Computed values

According to SG4, Sc₈Si₃C₃ (C2) (remark: doubtful: the cell and its end members may not have kept one structure) has an enthalpy of mixing ΔH_mix from the I4̄3d end members Sc₄C₃ and Sc₄Si₃ of 136.5 meV per atom.